Calculated properties

r2SCAN gives monoclinic Ti10O13N3 (Cm) a V/N of 10.7 Å^3/atom. r2SCAN gives cubic DyHg (Pm-3m) an enthalpy of formation of -0.59 eV/atom.